Task: estimate the r2SCAN result for S at the Σ13 (510)[001] symmetric tilt grain boundary in fcc Cu (substituting on the most compressed Cu site, one solute atom per 0.98 nm²) (remark: this method missed its lab check).
Answer: segregation energy from substitutional solution in bulk copper (negative when the solute is bound) -0.65 eV